First-principles data

formula; system; theory; remark; segregation energy from substitutional solution in bulk molybdenum (negative when the solute is bound) [eV]
Mg at the Σ11 (332)[1-10] symmetric tilt grain boundary in bcc Mo; replacing molybdenum 3.8 Å from the grain-boundary plane, one solute atom for every 0.93 nm²; r2SCAN; this method missed its lab check; 0.02